NaCo3GeO8 in R-3m, element: O, hole: whole / r²SCAN, with a whole hole / σ_abs at the first O K-edge XAS peak (FCH) 1.400 Mb